Simulation summary

With MS-B86bl, we obtain for a (10-11) slab of TiMo2 in P-3m1 (t_film = 8.9 Å) a density of states within about 0.2 eV of the Fermi energy of 1.206 states/eV per atom.
With r2SCAN+rVV10+SOC, we obtain for a (101) slab of SrMgZn in P4/nmm (t_film = 7.9 Å) a work function Φ of 3.4 eV.
Calculations on a neutral C vacancy (V_C) (next to 3 Mo and 3 Ta) in TaNbMo2C2 in P3m1 (simulation box of 24 atoms) with r2SCAN yield a mean radial displacement of the defect's first coordination shell (positive outward) of 0.016 angstrom and a maximum displacement of a host atom from its unrelaxed position of 0.076 angstrom.
Calculations on Sb substituting for Sn (Sb_Sn) in Cu7Sn in Fm-3m (site fraction 1/4) with r2SCAN+SOC yield a density of states within about 0.4 eV of the Fermi energy of 0.292 states/eV per atom.
Calculations on P substituting for N (P_N) (site 2 of 5) in Sr3Ga3N5 in P-1 (site fraction 1/20) with r2SCAN yield a unit-cell edge length a of 5.972 angstrom, a cell parameter along the b axis of 7.319 angstrom, a unit-cell edge length c of 8.771 angstrom, an average distance from the dopant site to its 2 nearest neighbors of 2.282 angstrom and a relative change in volume per atom of 2.849 %.
Calculations on Ba2SrIn3Sn3H3 in R3 with r2SCAN yield a ΔH_f of -0.6 eV atom⁻¹.
With N12, we obtain for Br substituting for Cl (Br_Cl) (next to 1 Co) in Cs3CoCl5 in I4/mcm (site fraction 1/20) a net μ_spin per cell of 12 μ_B and a maximum atom-resolved spin moment of 2.377 μ_B.
With PBEsol, we obtain for a neutral native Ge interstitial (Ge_i) in SnGe13 in P1 (Sn-rich limit, 28-atom supercell) (remark: doubtful: this method may have relaxed the cell to another structure than the given one) a ΔE_f of 3.0 eV.